An O atom (bonded to 2 Ga and 2 Zn; 3.00 Å from the defect) at an O vacancy holding one H (charge +1; as H on metal; the missing O was bonded to 1 In and 3 Ga; nearest metals Ga at 2.0 Å, Ga at 2.3 Å, Ga at 2.4 Å, In at 2.5 Å and Ga at 3.7 Å) in amorphous InGaZnO4 was studied in r²SCAN (remark: not checked against measurements; a learned potential made the glass; without the cell's charged background, about 0.2 eV higher per unit of positive charge; with the core hole its sign may differ), where its initial-state O 1s binding-energy shift (relative to its element's mean in the defect-free film) equals 0.26 eV and its initial-state O 1s binding-energy shift (relative to the same atom without the defect) equals 0.01 eV.